With PET-OMAD-S (machine-learned potential), we obtain for Sb(Ti) in C15 TiCr₂ (sublattice concentration 1/8) a ΔE_sub of 0.6 eV. With rMS-RPBEl, we obtain for Ag substituting for Sn (site 1 of 2) in MgPbSnS3 in P3m1 (1 in 8) (remark: doubtful: it includes the strain energy of another functional's geometry) a ΔE_sub of 0.6 eV. Calculations on Cd substituting for Ag in chalcopyrite AgGaSe2 in I-42d (1 in 8) with hybrid DFT (HSE06) (remark: doubtful: it includes the strain energy of another functional's geometry) yield a ΔE_sub of 0.6 eV. Calculations on Mn(Rh) in B2 RhIn (sublattice concentration 1/16) with DFT-PBEsol yield a ΔE_sub of 1.7 eV. With hybrid DFT (HSE06), we obtain for Hg substituting for Ag (site 2 of 2) in PtAgO2 in P2/m (1 in 6) a ΔE_sub of 1.0 eV. Calculations on Mn(Cu) (site 1 of 2) in YbCu₂ in P6₃/mmc (sublattice concentration 1/24) with r2SCAN+rVV10 yield a ΔE_sub of 0.4 eV. Calculations on Pb(Ge) in stannite Cu₂CdGeSe₄ (sublattice concentration 1/8) with SevenNet-0 (machine-learned potential) yield a ΔE_sub of 0.4 eV. With SevenNet-l3i5 (machine-learned potential), we obtain for Pb substituting for As in As2O3 in C2 (1 in 12) (remark: doubtful: it includes the strain energy of another functional's geometry) a ΔE_sub of 0.7 eV. With r2SCAN+SOC, we obtain for Nb(V) (site 2 of 8) in V₂IrCoGe₂ in Pm (sublattice concentration 1/16) (remark: doubtful: it includes the strain energy of another functional's geometry) a ΔE_sub of -0.2 eV. Calculations on Co(Ir) (site 2 of 2) in RuIr₃ in I4/mmm (sublattice concentration 1/24) with TM (remark: doubtful: it includes the strain energy of another functional's geometry) yield a ΔE_sub of 0.3 eV. Calculations on Fe substituting for Ni in Sc3Ru2Ni in P4/mmm (1 in 4) with MACE-MPA-0 (machine-learned potential) yield a ΔE_sub of 1.2 eV. With PET-MAD-S 1.6 (machine-learned potential), we obtain for Sn(P) (site 1 of 2) in In₆P₂As₃Sb in P3m1 (sublattice concentration 1/6) a ΔE_sub of 0.7 eV.